Computed values

crystal; space group; functional; result; measured
InGa3Al2P4As2; Cm, no. 8; DFT-PBEsol; bulk modulus 76 GPa; -
Ta4W3Al; Pmmm, no. 47; DFT-r2SCAN; "electron-phonon coupling constant λ 0.349; electrons' mean free path at 300 K 8.304 nm"; -
Ag2ZnSnS4; Pc; DFT-HSE06; "lattice constant a 6.628 Å; lattice constant b 6.881 Å; lattice constant c 10.53 Å; density 4.693 g/cm³; mean distance to the nearest neighbour 2.412 Å; β of the conventional cell 128.9 °"; Ag2ZnSnS4 (pirquitasite, I-4): density = 4.822 g/cm³ (X-ray density, natural mineral)
AuBiW2O8; I-4, no. 82; WC; calculated band gap 1.59 eV; -